At the r²SCAN level, Zr2AlN (R-3m) shows a cell length a of 3.237 Å and a c-axis lattice parameter of 21.71 Å. At the r²SCAN level, Ir_Pt in PtRhSi (F-43m) (substituted fraction x = 1/8) shows a cell length a of 5.616 Å, an average bond length at the dopant site (4 nearest neighbors) of 2.388 Å and a relative change in volume per atom of -0.211 %. At the r²SCAN level, Lu substituting for Sc in ScTi3 (P63/mmc) (1 in 6) shows a cell length a of 6.096 Å, a c-axis lattice parameter of 4.723 Å, an average bond length at the dopant site (12 nearest neighbors) of 3.042 Å and a relative change in volume per atom of 0.796 %. At the r²SCAN level, Hf_Zr in ZrS (I41md) (substituted fraction x = 1/18) shows a cell length a of 3.442 Å, a c-axis lattice parameter of 12.05 Å, an average bond length at the dopant site (6 nearest neighbors) of 2.620 Å and a relative change in volume per atom of -0.240 %.